tetragonal Sr2InGa7 (P-4m2) | DFT (r2SCAN) | nearest neighbours (Ga–Ga): 2.50 Å | nearest neighbours (In–Ga): 2.72 Å | nearest neighbours (Sr–Ga): 3.41 Å
hexagonal Zn3(BO3)(PO4) (P-6) | r²SCAN shifted to the HSE06 gap | refractive index at 589 nm (across c): 1.72 | refractive index at 589 nm (along c): 1.70
hexagonal Ba2LaAg6 (P6/mmm) | DFT (r2SCAN) | bulk modulus: 42 GPa
monoclinic Hf4ZnAl (C2/m) | DFT (r2SCAN) | mean Bader basin volume (Hf): 18.7 Å³ | mean Bader basin volume (Zn): 20.0 Å³ | mean Bader basin volume (Al): 21.9 Å³